Computed values

- Sr3Mg2Cu2P4 (P-3m1): HSE06 calculated band gap 1.0 eV
- Pt2Mo-type VNi2 (Immm): r2SCAN mean interband ε2 from 800 to 2500 nm 35
- SiTe (Cmc21): r²SCAN+rVV10 hole density of states mass 3.5 m_e, effective density of valence states at 300 K 1.6e+20 per cm³, distance to the next valence band 0.26 eV
- TiO2(B) (C2/m): r2SCAN distance to the next valence band 0.02 eV
- Ce3Sn (Pm-3m): r2SCAN states at the Fermi level 1.44 per eV per atom
- Sc3Hf4ZrN8 (R-3m): r2SCAN quadrupole coupling size (Zr) 0.183 MHz, highest NQR line (Zr) 0.055 MHz
- C4H8CuO6 (P-1): r²SCAN + SOC orbital moments (spins along [1 0.03 0.42], Cu) 0.025 μB, orbital moments (spins along [−0.68 −0.61 1], Cu) 0.026 μB
- KYZnCl6 (P-31c): r²SCAN+rVV10 energy of formation -2.2 eV per atom